r2SCAN gives tungsten replacing vanadium in tetragonal VAgGa in No. 129 (1 in every 8 substituted) a lattice parameter a of 3.134 Å, a c-axis lattice parameter of 9.341 Å, a ⟨d_NN⟩ (dopant site, 9-fold coordination) of 2.629 Å and a volume change per atom of 0.923 %.